crystal & space group & case & functional & ρ_0λ along c [10⁻¹⁶ Ω m²] \\
\hline
Sc2Ge & P4/nmm, No. 129 & on the lattice of Ti2Ge & DFT-PBEsol & 22.88 \\
Ti2SiSb3 & P-4m2, No. 115 & - & DFT-r2SCAN & 101.4 \\